Computed values

Formula	Symmetry	Case	Method	Mean distance to the nearest neighbour [Å]	Distance between the film's outermost nuclei [Å]	Shortest distance between two atoms [Å]
Cd2ZnS3	P3m1	(11-20) surface, 6.1 Å film	PBE	2.404	4.490	2.275
Pd (palladium)	-	(1 1 1) surface, 13.4 Å thick	PBEsol	2.739	11.20	2.737
trigonal NbTiN2(10-10) surface	P-3m1	10.1 Å thick	PBEsol	2.095	8.777	1.987
rhombohedral SrHfCO(11-20) surface	R3m	3.4 Å thick	PBE	2.158	2.122	2.028
NiAs-type nickel(II) telluride(11-20) surface	-	9.9 Å thick	PBEsol	2.526	8.012	2.477
monoclinic Ni3Sn4(0 0 1) surface	C2/m	10.0 Å thick	PBEsol	2.537	8.123	2.465
CuIn4	Ccce	(110) surface, 5.4 Å film	PBEsol	2.643	3.208	2.445
hexagonal CoAg(11-20) surface	P-6m2	6.8 Å thick	PBE	2.487	5.840	2.229